First-principles data

r2SCAN+rVV10 gives the reaction HfCl4 → HfCl3* + Cl* at a full inhibitor layer of CF3C2H4SH (bound by CF3C2H4SH → C3H4SF3* + ½ H2; 6.1 per nm²) on bare Cu(111) (1.48 nm² cell) (remark: a surface atom is drawn up, over an unknown barrier; an unconfirmed saddle) a reacting Hf-Cl distance at the transition state of 3.27 Å and a reacting Cl-Cu distance at the transition state of 2.35 Å.
transition-state theory on HSE06-D3(BJ)//r2SCAN+rVV10 gives RuO4 adsorbed on a full inhibitor layer of (dimethylamino)dimethyl(octyl)silane (bound by SiMe2(nOct)(NMe2) + H* → SiC10H23* + C2H7N; 2.8 per nm²), less one molecule per cell, on amorphous SiO2 surface with an OH density of 4.1 nm⁻² (1.45 nm² supercell, gas pressure 10 Pa) (remark: not checked against measurements; a better pose may have been missed; one patch of a glass that a learned potential made; the reference layer relaxed to a lower form; the slab has a lower form; with estimated vibrations) a log10 of the equilibrium fractional coverage by the intact molecule, ignoring reactions (250 °C) of -7.5.
transition-state theory on optB88-vdW//r2SCAN+rVV10 predicts that the reaction C6H5FN* + H* → FC6H4NH2 at a full inhibitor layer of FC6H4NH2 (bound by FC6H4NH2 + OH* → C6H5NF* + H2O; 3.3 per nm²) on amorphous HfO2 with 6.7 OH per nm² (1.19 nm² cell) (remark: r2SCAN+rVV10 missed its lab check on layers' densities and losses; one patch of a glass that a learned potential made; with estimated vibrations) has a log10 of the net rate per site in s⁻¹, ignoring competing reactions (150 °C) of 0.2, a log10 of the net rate per site in s⁻¹, ignoring competing reactions (250 °C) of 3.4, a log10 of the net rate per site in s⁻¹, ignoring competing reactions (350 °C) of 5.3 and a log10 of the net rate per site in s⁻¹, ignoring competing reactions (450 °C) of 6.5.
transition-state theory on optB88-vdW//r2SCAN+rVV10 predicts that Mo(CO)6 adsorbed on a full inhibitor layer of pyrrole (bound by pyrrole → C4H4N* + ½ H2; 3.9 per nm²) on bare TiN(100) (1.78 nm² cell) (remark: not checked against measurements; the inhibitors move aside, over an unknown barrier; with estimated vibrations) has a Arrhenius activation energy of molecular desorption (250 °C) of 0.71 eV, a log10 of the rate constant of molecular desorption in s⁻¹ (150 °C) of 10.4 and a log10 of the rate constant of molecular desorption in s⁻¹ (250 °C) of 12.0.
r2SCAN+rVV10 predicts that the reaction Hf(MeCp)2Me(OMe) → Hf(MeCp)2(OMe)* + Me* (Hf(MeCp)2Me(OMe) = methoxo(methyl)bis(methylcyclopentadienyl)hafnium) on Ru(0001) with a (2×2) overlayer of 0.25 ML O in hcp hollow sites (surface cell area 1.01 nm²) (remark: not checked against measurements) has a reaction energy (from the separated reactants to the adsorbed products, with the surface annealed) of -2.81 eV.
transition-state theory on rev-vdW-DF2//r2SCAN+rVV10 gives the reaction WOCl4 → WOCl3* + Cl* at a full inhibitor layer of butanethiol (bound by BuSH → C4H9S* + ½ H2; 6.1 per nm²), less one molecule per cell, on bare W(110) slab (1.48 nm² supercell, gas pressure 10 Pa) (remark: not checked against measurements; a lower path may exist; from a constrained structure, not a true saddle; its electronic state is in doubt; the adsorbed precursor is ionized, so this holds only at about one per cell; the inhibitors move aside, over an unknown barrier; the product can fall back, so it assumes a further step that takes 1 s; the rate leaves out the wait in a deeper state, so may be far too fast; the reference layer relaxed to a lower form; the top may be a constrained point on the way into the layer; with estimated vibrations) a log10 of the net rate per site in s⁻¹, ignoring competing reactions (250 °C) of 2.2, a log10 of the net rate per site in s⁻¹, ignoring competing reactions (400 °C) of -1.1 and a log10 of the net rate per site in s⁻¹, ignoring competing reactions (550 °C) of -3.5.